Formula; Case; Theory; Remark; Binding energy E_b of the copper 2p3/2 level with respect to the Fermi energy after calibration to one experimental line [eV]; Cu 2p3/2 binding energy shift relative to the substrate peak [eV]; Initial-state contribution to the substrate-referenced copper 2p3/2 binding-energy shift [eV]; Final-state term of ΔE_B(Cu 2p3/2) relative to the substrate peak [eV]
uncovered (111) face of copper; "surface Cu atom (bonded to 9 Cu, and to Ge of the adsorbate; level with the adsorbate-free surface's top heavy atom; one of 2 alike) beside reacted GeI4 (split into GeI (on Cu) and 3 × I (on Cu)), adsorbed at a surface density of 1.14 × 10¹⁴ per cm²"; r2SCAN ΔSCF on r2SCAN+rVV10 geometries; "its lab check passed, but had no case like this; other products may be lower"; 932.97; 0.17; 0.16; 0.01